DFT results

Si(111), with one H on each top Si atom, ordered monolayer of the alkene C12H7F17 (Si-H* + R-CH=CH2 → Si-CH2CH2R*, R = 1H,1H,2H,2H-perfluorodecyl), 2.61 molecules per nm², 1 per cell by optB88-vdW on rev-vdW-DF2 geometries (remark: this kind of calculation missed its lab check; such changes were mostly too negative) → coating-induced work function change Δφ from the vacuum level shift under flat-band conditions 0.53 eV
one H2O molecule on free-standing graphene with a divacancy, in its physisorption well by r²SCAN+rVV10 (remark: the molecule can also react with the sheet) → displacement of the most displaced sheet atom 0.01 Å, total spin moment M$_{s}$ 0.00 μB
clean Mo(110), reaction Mo(NMe2)4 → C8H23MoN4* + H* (by C-H scission; Mo(NMe2)4 = tetrakis(dimethylamido)molybdenum) at a full inhibitor layer of aniline (bound by aniline → C6H6N* + ½ H2; 2.6 per nm²), supercell area 1.54 nm², p$_{gas}$ = 10 Pa by transition-state theory on r²SCAN+rVV10 (remark: not checked against measurements; an unconfirmed saddle; the inhibitors move aside, over an unknown barrier; with estimated vibrations) → log10 of the attempt frequency for reaction from the adsorbed state in s⁻¹ at 250 °C 9.4, log10 of the first-order rate constant for reaction of the adsorbed species, in s⁻¹, at 250 °C -9.1
gaseous Nb(OMe), name: methoxoniobium by ωB97M-V//ωB97X-D3(BJ) (remark: the singlet is spin-contaminated, so the true gap may differ much) → spin-splitting energy E$_{singlet}$ − E$_{quintet}$ (no ZPE) 0.62 eV
Ti(OEt)4 adsorbed on α-cristobalite SiO2(101) with 4.9 single silanols per nm², molecularly adsorbed at 0.61 per nm² by RPBE-D3//r²SCAN+rVV10 (remark: the same calculation in r2SCAN+rVV10 missed its lab check; counts from the monomer, though the vapour can be largely dimers) → E$_{slab}$+ads − E$_{slab}$ − E$_{ads}$,free -1.19 eV
rs-Al$_{0.75}$Sc$_{0.25}$N with 8.33 cation% La, no applied stress, one SQS realization with cell contents Al$_{32}$Sc$_{12}$La$_{4}$N$_{48}$ by r²SCAN+rVV10 → average Bader charge of Al 2.50 e, average Bader charge of Sc 1.89 e, average Bader charge of La 1.78 e, average Bader charge of N -2.29 e
beta-silicon nitride, (O$_\text{N}$–P$_\text{Si}$) defect complex, charge +1, spin 1/2, on the N site with 3 Si at a mean 1.73 Å, about Cs symmetry, nucleus: P with 3 N at 1.65 to 1.66 Å, part of the defect and with the most spin by DD-PBE0 on HSE06 geometries (remark: this charge is never the stable one) → spin density integrated over the atom's Voronoi cell 0.534 electrons
wurtzite-phase Ga$_{0.75}$Sc$_{0.25}$N in which 2.08% vacancies on the cation sublattice are compensated by 2.08% vacancies on the nitrogen sublattice, fully relaxed, single Ga$_{35}$Sc$_{12}$N$_{47}$ SQS, single domain by DFT (r2SCAN) (remark: not checked against measurements) → e$_{33}$ 1.32 C/m², e$_{31}$ -0.36 C/m², e$_{15}$ -0.23 C/m², effective piezoelectric stress coefficient e$_{31}$,f of a clamped film -0.89 C/m²
gaseous Zr(tBu)Cl3, name: (tert-butyl)trichlorozirconium by binary-encounter-Bethe (BEB) theory on Hartree-Fock orbitals with an ωB97M-V threshold (remark: not checked against measurements; Hartree-Fock's electronic state may differ from DFT's) → total cross section for ionization by electron impact at 10 eV 0.178 Å², total cross section for ionization by electron impact at 12 eV 0.508 Å², total cross section for ionization by electron impact at 15 eV 2.32 Å², total cross section for ionization by electron impact at 20 eV 7.76 Å², total cross section for ionization by electron impact at 30 eV 15.3 Å², total cross section for ionization by electron impact at 50 eV 21.6 Å²
Al(CH$_{3}$)Cl$_{2}$(ads) → Al(CH$_{3}$)Cl(ads) + Cl(ads) on Al$_{3}$Sc(111) with mixed Al/Sc termination by rev-vdW-DF2 (remark: this method missed its lab check) → activation energy (E$_{a}$) relative to the adsorbed reactant state 0.04 eV, transition-state energy referenced to the vapor-phase reactant -1.65 eV
bare Ru(0001), bis(ethylcyclopentadienyl)ruthenium adsorbed on a full inhibitor layer of isopropanol (bound by iPrOH → C3H7O* + ½ H2; 3.8 per nm²), 1.57 nm² cell by r²SCAN+rVV10 (remark: not checked against measurements) → molecular E$_{ads}$, negative for exothermic adsorption -0.64 eV
one nitrogen atom introduced into the amorphous Ta$_{36}$Si$_{14}$N$_{50}$ structure, in one cell, at the most stable site, with nearby atoms Si 1.72, Ta 2.01, Ta 2.08, Ta 2.21 Å away by DFT (r2SCAN) (remark: a learned potential made the glass) → Bader charge on N -1.87 e, approximate partial volume of N 10.9 Å³, largest displacement magnitude among host atoms (on Si) 0.40 Å
4H-polytype SiC(0001) covered by H, neutral S atom on C's site, 0.98 nm² surface cell by rev-vdW-DF2//r²SCAN+rVV10 (remark: r2SCAN+rVV10 missed its lab check) → subsurface segregation energy from layer 6 to layer 2, negative if favored -0.58 eV, E(layer 4) − E(layer 6) -0.12 eV
water-induced Zr–N bond breaking at an oxidized zirconium nitride surface under aqueous conditions (cluster model: Zr(OH)$_{3}$-NH$_{2}$), 3 extra explicit H2O, pure water, hydrolysis reaction by PBE0-D3(BJ)/SMD//B3LYP-D4 (remark: this method missed its lab check; includes the metal's uptake of water; the metal may hold too few waters) → ΔG$_{RC}$ relative to isolated reactants (T = 25 °C) -88.7 kJ mol⁻¹, free energy change from the separate reactants to the Zr-N bond-breaking transition state at 25 °C -45.6 kJ mol⁻¹, Gibbs free energy of the product complex relative to the separated reactants at 25 °C -74.4 kJ mol⁻¹
reaction Co(iPr-amd)* + H* → Co* + HiPr-amd* on Si-terminated CoSi2(111), HiPr-amd: N,N'-diisopropylacetamidine, iPr-amd: N,N'-diisopropylacetamidinate by RPBE//rev-vdW-DF2 (remark: this method puts whole depositions too far uphill) → Δ$_{r}$E for separately adsorbed species 0.49 eV
the gas-phase dissociation SiMe2(SMe)⁻ → SiMe2⁻ + SMe by ωB97M-V//ωB97X-D3(BJ) (remark: not checked against measurements) → energy change on dissociation at 0 K 3.62 eV
amorphous In-Zn oxide (In:Zn = 1:3), O atom (bonded to 2 In and 2 Zn; 3.51 Å from the defect) at interstitial H (charge -1; as H on metal; nearest metals Zn at 1.6 Å, Zn at 1.7 Å, In at 2.7 Å, Zn at 2.7 Å and In at 2.8 Å) by LAK on r²SCAN geometries (remark: such values missed their lab check; a learned potential made the glass; usually not the lowest form at this charge) → ¹⁷O quadrupolar coupling constant C_Q 3.43 MHz
solid-state BeCl$_{2}$, chain structure, space group Ibam, 2 formula units per primitive cell by PBE0-D4//rev-vdW-DF2 (remark: the same calculation in rev-vdW-DF2 missed its lab check on differences between like compounds; melting and decomposition are ignored) → log10 of the 25 °C saturation vapor pressure in Pa -9.9, log10 of the 250 °C saturation vapor pressure in Pa 0.4, log10 of the 300 °C saturation vapor pressure in Pa 1.6, log10 of the 350 °C saturation vapor pressure in Pa 2.6, equilibrium sublimation temperature at p = 1 Torr 598 K
the gas-phase dissociative electron attachment e⁻ + Ru(PhEt)(chd) → Ru(PhEt)⁻ + chd, PhEt: ethylbenzene, chd: 1,3-cyclohexadiene by B2GP-PLYP-D3(BJ)//ωB97X-D3(BJ) (remark: not checked against measurements) → 0 K thermochemical threshold energy 3.62 eV
vacuum-separated Hf$_{0.5}$Zr$_{0.5}$O$_{2}$ (112) slab containing 8 cation planes and constructed from the tetragonal structure (space group P42/nmc), Miller indices referred to a 3.6 × 3.6 × 5.2 Å cell, alternating Hf and Zr planes, 1 O replaced by NH per 37 Å² cell on each surface by r²SCAN+rVV10 (remark: not checked against measurements; it may have no barrier to the lower form; sensitive to the arrangement of H; only metastable) → ⟨q$_{Bader}$⟩ of cations in cation layer 7 (numbered from the higher-E$_{vac}$ side) 2.61 e, ⟨q$_{Bader}$⟩ of cations in cation layer 8 (numbered from the higher-E$_{vac}$ side) 2.58 e
Si(CH3)3(N(C(CH3)(NCH3))(CH3)) adsorbed on Cu(111) by RPBE//rev-vdW-DF2 (remark: the same calculation in rev-vdW-DF2 missed its lab check) → chemisorption or physisorption energy (negative if bound) 0.63 eV, formation energy ΔE$_{f}$ with respect to gaseous CH$_{4}$, NH$_{3}$, SiH$_{4}$ and H$_{2}$ 7.04 eV
reactant complex of the gas-phase reaction Hf(CH3O)(MeCp)2(CH3) + cyclo[OSiH2OSiH2] → Hf(OSiH2OSiH2OCH3)(MeCp)2(CH3), singlet; second reactant: a molecular model of a siloxane ring of two Si; surface modeled: silica by ωB97X-D3(BJ) → r(Si–O) for the bond made in the reaction 1.78 Å, bond order (Mayer) of the Si–O bond formed on going from reactants to products 0.67
InGaZnO$_{4}$ (IGZO) (P2/m, no. 10), F$_\text{i}$ defect, Ga and Zn ordered in rows, charge +2, spin 3/2, about Cs symmetry, nucleus: Ga with 5 O at 1.89 to 2.10 Å, 1.9 Å from the atom with the most spin by r²SCAN on HSE06 geometries (remark: the isotropic part lacks core polarization; in a test radical the isotropic part was over 25% off the all-electron value) → isotropic hf interaction constant a of ⁶⁹Ga -31.0 MHz, ⁶⁹Ga anisotropic hyperfine parameter b (A∥ = a + 2b) -0.71 MHz
silicon-doped R3m InGaZnO$_{4}$ with a dopant concentration of 1.4×10²¹ cm⁻³ (11.1% of the gallium sites), Ga and Zn on separate crystal planes, periodically arranged neutral dopants, cell fixed to the undoped r2SCAN one, spin-orbit interaction omitted by DFT (r2SCAN) (remark: the same calculation in HSE06 missed its lab check) → computed change in the gap between the host-like VBM and CBM on doping 0.005 eV